BH2F adsorbed on Mo(110) was studied in detailed balance with unit sticking on rev-vdW-DF2 (remark: this method missed its lab check on binding energies), where its log10(k_des/s⁻¹) at 200 °C equals -4.6, its log10(k_des/s⁻¹) at 300 °C equals -0.9 and its log10(k_des/s⁻¹) at 400 °C equals 1.7.

Within detailed balance with unit sticking on optB88-vdW//rev-vdW-DF2, BH2Cl/Ru(0001) (remark: the same calculation in rev-vdW-DF2 missed its lab check on binding energies) is found to have a log10(k_des/s⁻¹) at 200 °C of -8.5, a log10(k_des/s⁻¹) at 300 °C of -4.0 and a log10(k_des/s⁻¹) at 400 °C of -0.9.

Within detailed balance with unit sticking on r2SCAN+rVV10//rev-vdW-DF2, CO/MoSi2(110) (tetragonal phase, Mo/Si-terminated) (remark: the same calculation in rev-vdW-DF2 missed its lab check on binding energies) is found to have a log10(k_des/s⁻¹) at 200 °C of -5.9, a log10(k_des/s⁻¹) at 300 °C of -2.2 and a log10(k_des/s⁻¹) at 400 °C of 0.4.

Within detailed balance with unit sticking on rev-vdW-DF2, cyclo[CH2CH2CH2CH2CHCH] adsorbed on Si-terminated C49-TiSi2(021) (axes a < c < b) (remark: this method missed its lab check on binding energies) is found to have a log10(k_des/s⁻¹) at 200 °C of 5.9, a log10(k_des/s⁻¹) at 300 °C of 8.0 and a log10(k_des/s⁻¹) at 400 °C of 9.4.